First-principles data

Formula; Space group; System; Functional; Remark; Surface energy [J/m2]; expt.
Ag6La5Sr(010) surface; #65; 8.0 Å film; r2SCAN+SOC; doubtful: it includes the strain energy of another functional's geometry; 0.85; -
palladium(II) selenide(11-20) surface; #160; 15.9 Å film; PET-MAD-S 1.6 (machine-learned potential); -; 0.36; -
α-gadolinium sesquisulfide(001) surface; -; 7.5 Å film; HSE12; doubtful: it includes the strain energy of another functional's geometry; 0.76; -
ramsdellite titanium dioxide(100) surface; -; 18.8 Å film; MACE-MPA-0 (machine-learned potential); -; 0.33; TiO2 (rutile, P42/mnm): mean surface energy 2.2 J/m² (calorimetry)
HfPo(001) surface; #225; 8.9 Å film; r2SCAN meta-GGA; -; 0.23; -
ordered In0.5Ga0.5S0.25Te0.75(11-20) surface; #160; 4.1 Å film; HSE06 hybrid DFT; -; 0.00; -
ZnHg4CdS6(010) surface; #8; 18.4 Å film; r2SCAN+SOC; doubtful: it includes the strain energy of another functional's geometry; 0.25; -
K2TlBr3; Immm; (001) surface, 20.9 Å film; r2SCAN meta-GGA; -; 0.25; -
Hf2RuRh; P4/mmm; (110) surface, 6.8 Å film; vdW-DF3-opt2; -; 2.12; -
B2 ScPt; Pm-3m; (110) surface, 9.2 Å film; r2SCAN meta-GGA; -; 1.21; -
Al5Ni2Rh2Ir(11-20) surface; #160; 4.2 Å film; PET-OMat-S (machine-learned potential); -; 1.70; -
InPd3(100) surface; #59; 4.6 Å film; HSE06 hybrid DFT; doubtful: it includes the strain energy of another functional's geometry; 1.23; -
InYSe2(11-20) surface; #160; 8.1 Å film; r2SCAN meta-GGA; -; 0.54; -
scheelite strontium tungstate(101) surface; -; 14.8 Å film; vdW-DF-C09; doubtful: it includes the strain energy of another functional's geometry; 0.84; -
Sr2PdAuIn4; Amm2; (010) surface, 9.1 Å film; r2SCAN+SOC; doubtful: it includes the strain energy of another functional's geometry; 0.89; -
Ti3Mo; Imma; (110) surface, 6.8 Å film; EAM (force field); doubtful; 1.52; -
Y3Cu4Zn2; C2/m; (110) surface, 11.6 Å film; GGA-PBEsol; -; 1.40; -
MgTi5N6; C2/m; (010) surface, 13.4 Å film; DFT-LDA; doubtful: it includes the strain energy of another functional's geometry; 3.61; -
Zn2HgTe3(010) surface; #9; 19.8 Å film; Stillinger-Weber (force field); -; 0.57; -
PdBaP(110) surface; #109; 12.4 Å film; HSE12; doubtful: it includes the strain energy of another functional's geometry; 0.59; -
Pb2CsF5(100) surface; #139; 4.7 Å film; SevenNet-l3i5 (machine-learned potential); doubtful: the cells may differ in a second way, such as a distortion that only some of them made, so their differences needn't come from the stated change; 0.11; -
GdCuOSe; P4/nmm; (100) surface, 5.8 Å film; HISS; doubtful: it includes the strain energy of another functional's geometry; 1.05; -
Cu3BiS4; Pmn21; (110) surface, 9.9 Å film; HSE06 hybrid DFT; doubtful: it includes the strain energy of another functional's geometry; 0.25; -
Ti2Fe; I4/mmm; (110) surface, 8.3 Å film; rMS-RPBEl; doubtful: it includes the strain energy of another functional's geometry; 2.08; -